1. tungsten (110) surface, bare before adsorption, with 7.1 × 10¹⁴ H atoms/cm² adsorbed, 0.85 nm² cell: r2SCAN+rVV10 (remark: from a provisional projection) mean ICOHP of the intact back bonds to W before the modification (surface W bonded to 1 H of the added atoms) -2.60 eV, mean ICOHP of the intact back bonds to W after the modification (surface W bonded to 1 H of the added atoms) -2.53 eV